- monoclinic CrTiNa<sub>2</sub>S<sub>4</sub> in P2/m, No. 10: r²SCAN spin polarisation near the Fermi level 99.83 %, largest spin moment on one atom 3.033 μB